compound & space group & case & method & remark & result \\
\hline
B$_{6}$S & R$\bar{3}$m & - & diffusion Monte Carlo on cohesion (with LDA's fixed nodes) & - & cohesive energy by diffusion Monte Carlo 5.84 eV per atom \\
ZrBaO$_{2}$ & P4mm & - & r²SCAN & - & magnetic moment 0.01 μB/atom \\
CuRuO2 & P21/m & - & r2SCAN+U & - & gain of the lowest order found, collinear or not, over the try's own 0.0 meV per magnetic atom; gain of a non-collinear order with the crystal held 0.0 meV per magnetic atom; gain of a non-collinear order over the lowest collinear one 0.0 meV per magnetic atom; gain of a non-coplanar order over the lowest flat or collinear one 0.0 meV per magnetic atom; lead of the lowest order, collinear or not, over parallel spins 1 meV per magnetic atom; magnetisation with spins free to turn 0.00 T \\
CrGa4Ge & C2/m & - & r²SCAN & - & magnetic moment 0.00 μB/atom \\
MgYLaO$_{4}$ & P2$_{1}$/c & - & r²SCAN & - & density 5.34 g/cm³; energy above competing phases 140 meV/atom; cohesive energy 6.43 eV/atom \\
TiMnCu$_{4}$O$_{6}$ & Cm & - & r2SCAN+U & - & volume 11.8 Å³/atom \\
PbMgTb & I4/mmm & - & r²SCAN & 4f levels left out & computed band gap 0.00 eV \\
CuTiO2 & P-1 & - & r2SCAN+U & the magnetic order is undecided & largest atomic moment 0.59 μB; magnetisation 0.06 T; size of the spin polarisation at Fermi level 15 %; lead of parallel spins over the best other order 0.0 meV per magnetic atom \\
InCuBi$_{2}$O$_{6}$ & P$\bar{1}$ & - & r2SCAN+rVV10 & - & magnetic moment 0.00 μB/atom \\
Be$_{2}$CaP$_{2}$ & P$\bar{3}$m1 & compare: elements & LDA & - & volume in LDA 15.15 Å³ per atom; formation energy in LDA -0.797 eV per atom \\
Nb$_{5}$N$_{4}$ & Cm & - & r²SCAN & - & volume 11.7 Å³/atom \\
Fe$_{2}$Ti$_{5}$SiC$_{5}$ & P4/mmm & - & r²SCAN & - & volume 10.6 Å³/atom \\
Tl$_{4}$Pd$_{11}$NiH$_{3}$ & P4mm & - & r²SCAN & - & magnetic moment 0.00 μB/atom \\
Fe$_{4}$Mn$_{3}$V$_{3}$Si$_{2}$C$_{2}$ & F$\bar{4}$3m & (110) slab & r²SCAN & - & surface energy 2.38 J/m2 \\
Ag$_{2}$KF$_{6}$ & P4/m & - & r²SCAN & - & formation energy -1.71 eV/atom \\
ZnCoO2 & R3m & - & r2SCAN+U & - & magnetic moment 0.00 μB/atom \\
Th3Ga2S2 & R-3m & - & r²SCAN & - & density 9.25 g/cm³; energy above competing phases 31 meV/atom; cohesive energy 5.65 eV/atom; states at Fermi level 0.54 per eV per atom \\
Pt4CuSb3 & P6/mmm & - & r2SCAN+rVV10 & - & magnetic moment 0.00 μB/atom \\
Sn$_{3}$PbTe$_{4}$ & Pm$\bar{3}$m & - & r2SCAN+rVV10 & - & density 6.88 g/cm³; energy above competing phases 5 meV/atom; cohesive energy 3.27 eV/atom \\
Ga$_{6}$CoLaBa & F$\bar{4}$3m & - & r²SCAN & - & magnetic moment 0.14 μB/atom \\
TmCuZnAs2 & P3m1 & - & HSE06 & 4f levels left out & computed band gap 0.52 eV \\
VSrO$_{3}$ & P6$_{3}$/mmc & double counting: following, bands: pbesol, kelvin: 600 & PBEsol+DMFT at 600 K & - & magnetic ions' share of the states at the poorer edge of the gap by DMFT, taken as 0 if there is no gap or a wide band sets it 0.00 % \\
TiGeNbTe$_{4}$ & R3m & - & r2SCAN+rVV10 & - & formation energy -0.42 eV/atom \\
VCrLi$_{2}$O$_{4}$ & P4$_{1}$22 & - & r2SCAN+U & - & volume 8.8 Å³/atom \\